DFT results

[r²SCAN] Al6P5Sb (No. 156), Si_P center (site 5 of 5), site fraction 1/15: lattice constant a = 3.933 Å, lattice constant c = 19.60 Å, mean distance from the doped site to its 4 nearest neighbours = 2.394 Å, change in volume per atom = 0.278 %
[MACE-MPA-0 (machine-learned potential)] delta-Pd2Al3, Ca_Pd center, site fraction 1/18: substitution energy = 3.3 eV
[N12] Ba3SrO3 (R3m): volume = 30 Å³/atom
[MACE-MPA-0 (machine-learned potential)] Sn6AsTe3S2 (No. 12): lowest optical phonon at the zone centre (negative if imaginary) = -35.69 cm⁻¹
[EAM (force field)] Au5Cu (No. 189): volume = 16 Å³/atom
[PBEsol] CaHf3Pd12 (No. 123): density of states within about 0.4 eV of the Fermi level = 0.329 states/eV per atom
[PBEsol] Fe3Ni5 (Cmmm): lattice constant a = 7.004 Å, lattice constant b = 7.021 Å, lattice constant c = 3.484 Å
[HSE06] Ca3LaNi8 (No. 160), neutral V_Ni center (site 1 of 4), periodic cell with 36 atoms: density of states within about 0.4 eV of the Fermi level = 0.462 states/eV per atom
[HSE06] BaCa3Pd, (10-10)-oriented film, about 14 Å thick, orientation given in the ordered crystal's axes, with lanthanum in place of the outermost barium: theoretical band gap = 0.0 eV
[r²SCAN] (010) BaAg5Zn2 surface (No. 71), slab thickness = 11.4 Å: work function = 3.6 eV
[HSE06] SnGe (No. 186): density of states within about 0.2 eV of the Fermi level = 0.010 states/eV per atom
[PBEsol+DMFT] CaFe4Sb12 skutterudite: largest lasting moment of a d shell in the paramagnet = 0.619 μB, largest instantaneous moment of a d shell = 1.735 μB